Computed values

Formula; System; Theory; Remark; Result
LaAlO3 (perovskite); (111) film, -2% epitaxial strain, C2/m structure; PBEsol; not checked against measurements; "softest optical mode frequency at Γ (20 atoms per cell, LO-TO splitting not included) 42 cm^-1; highest optical phonon frequency at q = 0 (20-atom cell, no non-analytical correction) 786 cm^-1"
perovskite (BaTiO3)_8 containing 6 substitutional Hf at Ti positions; one SQS supercell relaxed to zero stress, P4mm symmetry; PBEsol; "not checked against measurements; its symmetry isn't settled"; "softest optical mode frequency at Γ (40 atoms per cell, LO-TO splitting not included) 8 cm^-1; highest optical phonon frequency at q = 0 (40-atom cell, no non-analytical correction) 843 cm^-1"
perovskite SrTiO3 with 1 Ti vacancy and 2 O vacancies in 4 formula units; lowest arrangement found, stress-free, space group P1; PBEsol; not checked against measurements; "softest optical mode frequency at Γ (17 atoms per cell, LO-TO splitting not included) 64 cm^-1; highest optical phonon frequency at q = 0 (17-atom cell, no non-analytical correction) 833 cm^-1"
perovskite (SrTiO3)_4 containing 3 substitutional Ba at Sr positions; unstressed, most stable arrangement identified, Pm space group; PBEsol; "not checked against measurements; a lower form of the perovskite cell exists"; "softest optical mode frequency at Γ (20 atoms per cell, LO-TO splitting not included) 93 cm^-1; highest optical phonon frequency at q = 0 (20-atom cell, no non-analytical correction) 782 cm^-1"
anatase TiO2 with 1 In for Ti and 1 P for Ti in 8 formula units; lowest arrangement found, stress-free, space group Cm; PBEsol; not checked against measurements; "softest optical mode frequency at Γ (24 atoms per cell, LO-TO splitting not included) 44 cm^-1; highest optical phonon frequency at q = 0 (24-atom cell, no non-analytical correction) 889 cm^-1"
Ruddlesden-Popper Sr4Ti3O10 supercell (2 f.u.) in which Hf replaces 1 of the Ti atoms; fully relaxed, space group C2/m; PBEsol; not checked against measurements; "softest optical mode frequency at Γ (34 atoms per cell, LO-TO splitting not included) 31 cm^-1; highest optical phonon frequency at q = 0 (34-atom cell, no non-analytical correction) 826 cm^-1"
perovskite (SrTiO3)_4 containing 1 substitutional Zr at Ti positions; SG P1, stress = 0; PBEsol; not checked against measurements; "softest optical mode frequency at Γ (20 atoms per cell, LO-TO splitting not included) 31 cm^-1; highest optical phonon frequency at q = 0 (20-atom cell, no non-analytical correction) 816 cm^-1"
perovskite (SrTiO3)_8 containing 4 substitutional Ca at Sr positions; one quasi-random cell, (001) film at +3% biaxial strain, space group Pm; PBEsol; "not checked against measurements; for one orientation of the dopants"; "softest optical mode frequency at Γ (40 atoms per cell, LO-TO splitting not included) 55 cm^-1; highest optical phonon frequency at q = 0 (40-atom cell, no non-analytical correction) 800 cm^-1"
rutile TiO2/GeO2 (100) superlattice; 2 and 2 cation planes in turn, stress-free, space group Pmn21; PBEsol; not checked against measurements; "softest optical mode frequency at Γ (24 atoms per cell, LO-TO splitting not included) 95 cm^-1; highest optical phonon frequency at q = 0 (24-atom cell, no non-analytical correction) 803 cm^-1"
rutile TiO2 with 1 Ti replaced by Gd and 1 interstitial hydrogen in a supercell of 8 formula units; stress-free P1 structure, lowest-energy arrangement identified; PBEsol; not checked against measurements; "softest optical mode frequency at Γ (25 atoms per cell, LO-TO splitting not included) 45 cm^-1; highest optical phonon frequency at q = 0 (25-atom cell, no non-analytical correction) 3310 cm^-1"
BaTiO3 (perovskite); (001) film, -3% epitaxial strain, P4mm structure; PBEsol; not checked against measurements; "softest optical mode frequency at Γ (20 atoms per cell, LO-TO splitting not included) 100 cm^-1; highest optical phonon frequency at q = 0 (20-atom cell, no non-analytical correction) 799 cm^-1"
SrTiO3 (perovskite); (111) film, -3% epitaxial strain, C2/m structure; PBEsol; not checked against measurements; "softest optical mode frequency at Γ (20 atoms per cell, LO-TO splitting not included) 49 cm^-1; highest optical phonon frequency at q = 0 (20-atom cell, no non-analytical correction) 857 cm^-1"
anatase TiO2:Sc,V (1 Sc and 1 V at Ti sites, 8-formula-unit cell); minimum-energy configuration among those examined, no residual stress, sp. gr. P-42m; PBEsol; not checked against measurements; "softest optical mode frequency at Γ (24 atoms per cell, LO-TO splitting not included) 67 cm^-1; highest optical phonon frequency at q = 0 (24-atom cell, no non-analytical correction) 810 cm^-1"
rutile TiO2 codoped with 2 In_Ti and 1 Mo_Ti per 8 f.u.; lowest-energy atomic arrangement found, Imm2 after optimization at zero stress; PBEsol; not checked against measurements; "softest optical mode frequency at Γ (24 atoms per cell, LO-TO splitting not included) 68 cm^-1; highest optical phonon frequency at q = 0 (24-atom cell, no non-analytical correction) 865 cm^-1"
SrTiO3 (perovskite, 8 f.u.) with 1 Sc-for-Ti and 1 Ta-for-Ti substitutions; stress-free P1 structure, lowest-energy arrangement identified; PBEsol; "not checked against measurements; functionals give different space groups"; "softest optical mode frequency at Γ (40 atoms per cell, LO-TO splitting not included) 38 cm^-1; highest optical phonon frequency at q = 0 (40-atom cell, no non-analytical correction) 849 cm^-1"
CaTiO3 (perovskite); (111) film, -2% epitaxial strain, P21/c structure; PBEsol; not checked against measurements; "softest optical mode frequency at Γ (20 atoms per cell, LO-TO splitting not included) 89 cm^-1; highest optical phonon frequency at q = 0 (20-atom cell, no non-analytical correction) 818 cm^-1"